DFT results

Calculations on CdSr4O5 [I4/mmm, no. 139] with MACE-MPA-0 (machine-learned potential) yield a cell volume per atom of 16.8 Å³ per atom.
With LDA, we obtain for TiNbC [R3m] a cell volume per atom of 13.0 Å³ per atom.
With r²SCAN, we obtain for RbLa2NaTe4 [P2/m, no. 10] a hole effective mass mh* harmonically averaged over directions of 0.516 m_e.
Calculations on SnIn2ZnN4 [I-4, no. 82] with HLE17 yield a calculated energy gap of 0.33 eV.